| Compound | Symmetry | Case | Functional | Remark | ¹¹⁹Sn isotropic hyperfine parameter [MHz] | Anisotropic ¹¹⁹Sn hyperfine coupling constant b (A∥ = a + 2b) [MHz] |
|---|---|---|---|---|---|---|
| rutile SnO2 | P42/mnm | Sb on Sn's site next to Zn on Sn's site, charge 0, spin 1/2, about Cs symmetry, nucleus: Sn with 6 O at 2.01 to 2.08 Å, 4.69 Å from the atom with the most spin | PBEsol on HSE06 geometries | the isotropic part lacks core polarization | 35.9 | 0.42 |